Computed values

Task: estimate the r²SCAN+rVV10 result for the reaction [C6H5N]H* + Mo(NMe2)4 → [C6H5N]Mo(NMe2)3* + HNMe2 (Mo(NMe2)4 = tetrakis(dimethylamido)molybdenum) at a full inhibitor layer of aniline (bound by aniline → C6H6N* + ½ H2; 2.6 per nm²), less one molecule per cell, on Mo (110), bare (surface cell area 1.54 nm²) (remark: an unconfirmed saddle).
Answer: Bader charge of the reacting H atom at the transition state 0.48 e and Bader charge of the reacting Mo atom at the transition state 1.86 e

Q: What does r²SCAN+rVV10 give for zinc blende Al0.75Sc0.25N with Zn on 12.5% of the cation sites and compensating vacancies on 4.17% of the N sites (stress-free, one quasi-random Al30Sc12Zn6N46 cell)?
A: The cell volume per cation is 23.17 Å³.

Task: estimate the RPBE result for tetragonal BTO (BaTiO3) (space group P4mm, no. 99) (tetragonal perovskite structure, in tension along [001], other stresses relaxed) (remark: in r2SCAN the structure is unstable, or nearly so, even before it's strained).
Answer: true tensile stress σ at ε = 6.2% 0.60 GPa, true tensile stress σ at ε = 6.9% 0.64 GPa, true tensile stress σ at ε = 7.5% 0.68 GPa, true tensile stress σ at ε = 8.1% 0.73 GPa, true tensile stress σ at ε = 8.8% 0.79 GPa and true tensile stress σ at ε = 9.4% 0.85 GPa

Q: What does ωB97M-V//ωB97X-D3(BJ) give for the gas-phase dissociation BCl(OiPr)⁺ → BCl⁺ + OiPr (remark: not checked against measurements)?
A: The dissociation energy D_0 is 7.91 eV.

Task: estimate the transition-state theory on optB88-vdW//r²SCAN+rVV10 (no better than guessing on published processes) result for the initial uptake of tricarbonyl(trimethylenemethane)ruthenium after the inhibitor trimethoxy(propyl)silane (100 Pa; a layer with a one-molecule gap in each cell wherever it stays) on bare (100)-oriented TiN relative to amorphous Si3N4 with surface group densities of 4.3 nm⁻² for NH2 and 4.3 nm⁻² for NH (p_precursor = 10 Pa) (remark: r2SCAN+rVV10 missed its lab check on sticking probabilities; first steps on ideal surfaces, not a film's selectivity; one patch of a glass that a learned potential made; the limits are for a further step that takes 1 s or no time; the slab has a lower form; this approach missed its lab check on selectivity).
Answer: lower bound of log10 of the TiN(100)-to-Si3N4 uptake-rate ratio at 150 °C -0.6, lower bound of log10 of the TiN(100)-to-Si3N4 uptake-rate ratio at 250 °C 1.6, lower bound of log10 of the TiN(100)-to-Si3N4 uptake-rate ratio at 350 °C -0.8, upper-bound log10 uptake-rate ratio TiN(100)/Si3N4 at 150 °C 11.8, upper-bound log10 uptake-rate ratio TiN(100)/Si3N4 at 250 °C 11.2 and upper-bound log10 uptake-rate ratio TiN(100)/Si3N4 at 350 °C 9.0

Q: What does LAK on r²SCAN geometries give for an In atom (neighbours O at 2.05, 2.13, 2.20 and 2.23 Å; nearest metal Zn at 2.82 Å; 2.13 Å from the defect) with the most spin in its sphere at an O vacancy holding one H (charge 0; as H on metal; the missing O was bonded to 2 In and 1 Zn; nearest metals Zn at 1.8 Å, In at 2.1 Å, In at 2.4 Å, Zn at 2.9 Å and Ga at 3.6 Å) in amorphous In-Ga-Zn oxide (In:Ga:Zn = 2:1:2) (remark: a learned potential made the glass; this form is never the stable one in HSE06)?
A: The s-channel spin population in the atom's projector augmented-wave sphere is 0.104 electrons, the np↑ − np↓ within the atomic PAW sphere is 0.094 electrons and the d contribution to the atomic spin moment inside the PAW sphere is 0.006 electrons.

Q: What does B3LYP-D4/C-PCM give for the second transition state in the aqueous oxidation of the Si-H bond of SiH(GeH3)2-H (a cluster model of SiGe) by H2O2 (3 further explicit waters, etchant at 1 mol/L, multistep oxidation; at this point: H-O forms, Si-H breaks and O-O breaks)?
A: The distance between the central Si and the leaving H is 1.545 Å and the magnitude of the imaginary vibrational frequency is 552 cm^-1.

Q: What does DFT-r2SCAN give for an O atom (bonded to 3 Ga; 2.86 Å from the defect) at an O vacancy holding two H (charge +2; as one H on metal and a hydroxyl; the missing O was bonded to 3 Ga; nearest metals Ga at 2.0 Å, Ga at 2.2 Å, Ga at 2.6 Å, Ga at 3.2 Å and Ga at 3.4 Å) in amorphous In-Ga-O with In:Ga = 1:5 (remark: not checked against measurements; a learned potential made the glass; without the cell's charged background, about 0.2 eV higher per unit of positive charge; with the core hole its sign may differ)?
A: The initial-state O 1s core-level binding energy shift relative to the O average in the defect-free film is 0.03 eV and the initial-state O 1s core-level binding energy shift relative to the same atom in the defect-free structure is 0.04 eV.

Q: What does HISS give for a vacancy of N in β-Si3N4 (space group P63/m) (on the N site with 3 Si neighbours at a mean 1.73 Å, net spin 0 μB at charge +3 and 1 μB at charge +2) (remark: one charge is never the lowest (negative U); from an extrapolated curve; such barriers missed their lab check, and real ones can be far lower)?
A: The classical electron-capture energy barrier from the crossing of the configuration-coordinate curves, initial charge +3 is 1.36 eV.

Q: What does ωB97M-V/C-PCM//B3LYP-D4 give for the wet chemical oxidation of the Si-Si bond of Si(SiH3)2F-SiH3 (Si cluster model) with aqueous H2O2 (microsolvated by 3 additional H2O, c(etchant) = 1 mol/L, oxidation in multiple steps) (remark: this method missed its lab check; the change with temperature is unreliable)?
A: The log10 of the pseudo-first-order Eyring rate constant per bond in s⁻¹ at 80 °C and 1 mol/L etchant is -1.2.

Q: What does DFT-r2SCAN give for diffusion of interstitial nitrogen in tetragonal titanium aluminide (TiAl) (space group P4/mmm, no. 123) (at the highest-energy saddle point for 3D diffusion, N coordinated by 2 Al and 2 Ti) (remark: run without spin, though r2SCAN would give the crystal moments)?
A: The ħω of N (softer of two modes perpendicular to the path, fixed host) is 59 meV and the vibrational quantum of N for the higher of two modes orthogonal to the reaction coordinate (rigid host) is 80 meV.

Q: What does DFT-r2SCAN give for the point defect W(Ce) in ceria (cerium dioxide) (space group Fm-3m, no. 225) (remark: this charge state isn't settled)?
A: The net atomic charge of W from Bader analysis, defect charge state +3 is 3.09 e.

Q: What does transition-state theory on CCSD(T)//PBE0-D3(BJ) give for the gas-phase reaction GeH3(OEt) → GeH4 + MeCHO (remark: not checked against measurements)?
A: The log10 of the high-pressure-limit rate constant in s⁻¹ at 200 °C is -17.2, the log10 of the high-pressure-limit rate constant in s⁻¹ at 300 °C is -11.9 and the log10 of the high-pressure-limit rate constant in s⁻¹ at 400 °C is -8.1.

Task: estimate the r²SCAN+rVV10 result for tetrakis(dimethylamido)hafnium adsorbed on bare Si-Co-Si-terminated CoSi2(111) surface (surface cell area 1.10 nm²) (remark: not checked against measurements).
Answer: molecular ΔE_ads (negative for binding) -3.89 eV

Task: estimate the DFT (LDA) result for polar orthorhombic (Pca21) Hf0.5Zr0.5O2 ((111) film at -1% biaxial strain, one quasi-random Hf16Zr16O64 cell, single domain, axis 1 the long one and 3 along the polarization as counted from fluorite) (remark: not checked against measurements).
Answer: piezoelectric charge constant d33,f of a clamped film, perpendicular to the film plane -2.21 pm/V

Task: estimate the PBE0-D3(BJ) result for the gas-phase reaction SnF4 → SnF3 + F.
Answer: BDE at 298 K 429.2 kJ mol⁻¹ and ΔrS(298 K, 1 bar) 150 J/(mol K)

Task: estimate the PBE0-D3(BJ)//ωB97X-D3(BJ) result for the dissociative attachment of a free electron to CH2CHO (gas phase, products C2H3⁻ and O) (parent molecule: vinoxy radical) (remark: not checked against measurements).
Answer: thermodynamic threshold (T = 0 K) 4.98 eV

Q: What does PBE0-D3(BJ)//ωB97X-D3(BJ) give for gaseous Rh(OMe) (name: methoxorhodium) (remark: not checked against measurements; a ground state's spin is unsure; not a one-electron transition, so may not be a spectrum's first strong band)?
A: The vertical electron detachment energy of the anion is 1.10 eV.

Task: estimate the HSE06 on r²SCAN+rVV10 geometries result for layered hexagonal (held flat) ZnO with Mg on 66.7% of the cation sites (clamped to the wurtzite phase's (0001) plane at +1% biaxial strain, one quasi-random Mg32Zn16O48 cell) (remark: this method missed its lab check).
Answer: calculated electronic band gap (counting any defect levels) 4.2 eV

Q: What does scalar-relativistic LDA give for an isolated pair of neutral Cr and La atoms (lowest electronic state found, relative to the separate atoms) (remark: not checked against measurements)?
A: The interaction energy at a separation of 1.3 Å is 30.24 eV, the interaction energy at a separation of 1.4 Å is 16.89 eV, the interaction energy at a separation of 1.5 Å is 8.478 eV, the interaction energy at a separation of 1.6 Å is 3.288 eV, the interaction energy at a separation of 1.8 Å is -1.829 eV and the interaction energy at a separation of 2 Å is -3.191 eV.

Task: estimate the ωB97M-V/SMD//B3LYP-D4 with 12 explicit outer waters plus a DLPNO-CCSD(T) correction found without them result for the aqueous 1:1 reaction of [Al(H2O)6]³⁺ with the CO3²⁻ anion yielding [Al(HCO3)(OH)(H2O)4]⁺ plus H2O (ligand, in any protonation state: carbonate) (remark: the same calculation in ωB97M-V/SMD missed its lab check; the method's mean absolute error on like measurements is 2.3 log units).
Answer: log10 of the complex formation constant at 25 °C 10.6

Task: estimate the transition-state theory on r²SCAN+rVV10 result for the reaction PhNMe2 → C8H10N* + H* (by C-H scission, on the surface's metal atoms; PhNMe2 = N,N-dimethylaniline) on bare TiN(100) slab (A = 1.16 nm², P = 10 Pa) (remark: this method missed its lab check on sticking probabilities).
Answer: Arrhenius activation energy for reaction from the adsorbed state (250 °C) 1.46 eV, log10 of the prefactor of the reaction from the adsorbed state in s⁻¹ at 250 °C 12.6, base-10 logarithm of the unimolecular rate constant from the adsorbed state in s⁻¹ at 250 °C -1.5, log10 of the rate constant of the reverse reaction in s⁻¹ at 250 °C 6.2 and decadic logarithm of the reaction probability per incident molecule at 250 °C -7.2

Q: What does r²SCAN with spin–orbit coupling give for orthorhombic Sn2CuBa (space group Cmcm, no. 63) (at the r2SCAN equilibrium geometry, lattice constants ordered c < a < b)?
A: The mean Fermi velocity vF is 6.63 ×10⁵ m/s.

Q: What does LAK with a full core hole on r²SCAN geometries give for an O atom (neighbours Ga at 1.85 Å (which has 4 O), Ga at 1.99 Å (5 O), In at 2.24 Å (6 O), In at 2.47 Å (6 O); 2.54 Å from the defect) at an O vacancy (charge +2; the missing O was bonded to 1 In and 2 Ga; nearest metals Ga at 2.1 Å, In at 2.4 Å, Ga at 2.5 Å, Ga at 3.2 Å and Ga at 3.4 Å) in amorphous InGaZnO_x (In/Ga/Zn molar ratio 1/2/1) (spectral broadening 1 eV, measured ZnO peak used as the energy calibration standard) (remark: not checked against measurements; a learned potential made the glass)?
A: The O K-edge absorption intensity at the top of peak 1 of 2 (as a cross section) is 1.09 Mb and the O K-edge absorption cross section at the 2nd of 2 peaks is 0.69 Mb.

Q: What does r²SCAN on HSE06 geometries give for a nearest-neighbor N(O)–H(i) pair in rutile stannic oxide (space group P42/mnm, no. 136) (charge +1, spin 1/2, about Cs symmetry, nucleus: N with 3 Sn at 2.10 to 2.13 Å, part of the defect and with the most spin) (remark: a lower, rearranged state exists; in a test radical the isotropic part was over 25% off the all-electron value)?
A: The ¹⁴N Fermi contact hyperfine constant is 59.8 MHz and the ¹⁴N anisotropic hyperfine constant b (A∥ = a + 2b) is 41.5 MHz.

Q: What does RPBE + Boltzmann transport give for D022-TiGa3 (space group I4/mmm) (remark: the same calculation in r2SCAN missed its lab check)?
A: The ρa(373 K), phonon-limited is 17.2 μΩ cm, the electron-phonon resistivity at 373 K along [001] is 19.3 μΩ cm and the average electrical resistivity over crystal directions at 373 K, phonon scattering only is 17.8 μΩ cm.

Task: estimate the DFT-r2SCAN result for the point defect Va(S) in molybdenite (molybdenum disulphide) (space group P63/mmc, no. 194) (2H polytype, at the measured lattice, charge 0, atom: Mo with 5 S at 2.36 to 2.39 Å, 2.4 Å from the defect) (remark: the vacancy's electrons may be shared out unevenly).
Answer: ground-state q_Bader(Mo) 1.07 e and Δq_Bader(Mo) relative to the pristine bulk -0.17 e

Q: What does LAK on r²SCAN geometries give for a Ga atom (neighbours O at 1.81, 1.91 and 1.92 Å; nearest metal Zn at 2.75 Å; 1.82 Å from the defect) with the most spin in its sphere at an O vacancy (charge +1; the missing O was bonded to 2 Ga and 1 Zn; nearest metals Ga at 1.8 Å, Ga at 1.8 Å, Zn at 2.1 Å, Zn at 2.9 Å and Zn at 3.6 Å) in reduced-density amorphous InGaZnO4 (ρ = 5.24 g cm⁻³) (remark: a learned potential made the glass; the structure isn't a minimum in HSE06; this form is never the stable one in HSE06)?
A: The s-channel spin population in the atom's projector augmented-wave sphere is 0.132 electrons, the np↑ − np↓ within the atomic PAW sphere is 0.120 electrons and the d contribution to the atomic spin moment inside the PAW sphere is 0.002 electrons.

Q: What does PBE0-D3(BJ)//ωB97X-D3(BJ) give for the gas-phase dissociative electron attachment e⁻ + W(NtBu)(NMe2) → W(NMe2) + NtBu⁻ (remark: not checked against measurements; a ground state's spin is unsure)?
A: The thermodynamic threshold (T = 0 K) is 5.19 eV.

Task: estimate the ωB97M-V//ωB97X-D3(BJ) result for gaseous Nb(NH2)3 (name: triamidoniobium).
Answer: GS spin multiplicity 3

Q: What does harmonic transition-state theory on RPBE//rev-vdW-DF2 give for the elementary step cyclo[C(CO)CHCHCHCH]* → cyclo[CCHCHCHCH]* + CO* over Rh(211)?
A: The log10 kf(200 °C) in s⁻¹ is 5.9, the log10 kf(300 °C) in s⁻¹ is 7.3, the log10 kf(400 °C) in s⁻¹ is 8.2, the log10 kb (s⁻¹ per site, unit coverages) at 300 °C is 0.3 and the log10 of the reactive uptake coefficient per gas-surface collision at T = 300 °C is 0.0.

Task: estimate the DFT-HSE06 result for a nearest-neighbor Al(Si)–F(i) pair in alpha-quartz silicon dioxide (space group P3221, no. 154) (charge -1, spin 1/2, about C1 symmetry, nucleus: F with 1 Si at 1.75 Å and 1 O at 1.99 Å, part of the defect, 1.99 Å from the atom with the most spin) (remark: in a test radical the isotropic part was over 25% off the all-electron value).
Answer: ¹⁹F hyperfine A-tensor eigenvalue with the smallest absolute value -183 MHz, principal fluorine-19 hyperfine coupling of intermediate magnitude -187 MHz, largest-magnitude principal value of the ¹⁹F hyperfine tensor 1286 MHz and core contribution to the ¹⁹F Fermi-contact hyperfine coupling -348 MHz